According to r2SCAN meta-GGA, Li2SiN2 (I-42d) has a theoretical density of 2.53 g/cm3 and an E_coh of 4.60 eV atom⁻¹.